* aqueous conversion of [Mn(C2H2N3)(H2O)5]⁺ (octahedral, sextet, ligand bound by 1 ring N) to [Mn(C2H2N3)(H2O)4]⁺ (trigonal bipyramidal, sextet, ligand bound by 1 ring N), balanced by liquid water; ligand, in any protonation state: 1,2,4-triazole: LC-ωPBE-D3(BJ)/SMD//B3LYP-D4 with no outer waters (remark: not checked against measurements) ΔG⦵ at 25 °C 6.8 kJ/mol
* aqueous conversion of [Pb(C3H4N2)(H2O)4]²⁺ (roughly square pyramidal, singlet, ligand bound by 1 ring N, protonated at ring N) to [Pb(C3H4N2)(H2O)3]²⁺ (seesaw, singlet, ligand bound by 1 ring N, protonated at ring N), balanced by liquid water; ligand, in any protonation state: pyrazole: PBE0-D3(BJ)/SMD//B3LYP-D4 with no outer waters (remark: not checked against measurements) ΔG⦵ at 25 °C -7.6 kJ/mol
* aqueous conversion of [Ni(CHO2)(H2O)5]⁺ (octahedral, triplet, ligand bound by 1 carboxyl O) to [Ni(CHO2)(H2O)4]⁺ (octahedral, triplet, ligand bound by 2 carboxyl O), balanced by liquid water; ligand, in any protonation state: formate: LC-ωPBE-D3(BJ)/SMD//B3LYP-D4 with no outer waters (remark: not checked against measurements) ΔG⦵ at 25 °C 7.5 kJ/mol
* the aqueous conversion of [Nb(C4H4O6)(OH)3(H2O)] (distorted octahedral, singlet, ligand bound by 1 alcohol O and 1 carboxyl O, protonated at alcohol O and carboxyl O) to [NbO(C4H4O6)(OH)(H2O)2] (octahedral, singlet, ligand bound by 1 alcohol O and 1 carboxyl O, protonated at alcohol O and carboxyl O), balanced by liquid water; ligand, in any protonation state: L-tartrate: PBE0-D3(BJ)/SMD//B3LYP-D4 with no outer waters (remark: not checked against measurements) ΔG⦵ at 25 °C 10.7 kJ/mol
* aqueous conversion of [In(SO4)(OH)(H2O)4] (octahedral, singlet, ligand bound by 1 sulfuryl O) to [In(SO4)(OH)(H2O)5] (pentagonal bipyramidal, singlet, ligand bound by 1 sulfuryl O), balanced by liquid water; ligand, in any protonation state: sulfate: r2SCAN-D4/SMD//B3LYP-D4 with no outer waters (remark: not checked against measurements) ΔG⦵ at 25 °C 21.8 kJ/mol
* aqueous conversion of [Sb(C2H4NO2)(OH)2(H2O)] (roughly square pyramidal, singlet, ligand bound by 1 amine N and 1 carboxyl O) to [Sb(C2H4NO2)(OH)2] (seesaw, singlet, ligand bound by 1 amine N and 1 carboxyl O), balanced by liquid water; ligand, in any protonation state: glycinate: LC-ωPBE-D3(BJ)/SMD//B3LYP-D4 with no outer waters (remark: not checked against measurements) ΔG⦵ at 25 °C -12.1 kJ/mol
* aqueous conversion of [Hf(C6H4O2)(OH)4]²⁻ (octahedral, singlet, ligand bound by 2 phenolic O) to [Hf(C6H5O2)(OH)5]²⁻ (octahedral, singlet, ligand bound by 1 phenolic O, protonated at phenolic O), balanced by liquid water; ligand, in any protonation state: catecholate: r2SCAN-D4/SMD//B3LYP-D4 with no outer waters (remark: not checked against measurements) ΔG⦵ at 25 °C 25.0 kJ/mol
* aqueous conversion of [Cd(H2O2)(OH)2(H2O)2] (distorted square pyramidal, singlet, ligand bound by 1 OH, protonated at O and coordinated O) to [Cd(HO2)(OH)(H2O)2] (tetrahedral, singlet, ligand bound by 1 O, protonated at O), balanced by liquid water; ligand, in any protonation state: peroxide: r2SCAN-D4/SMD//B3LYP-D4 with no outer waters (remark: not checked against measurements) ΔG⦵ at 25 °C 5.4 kJ/mol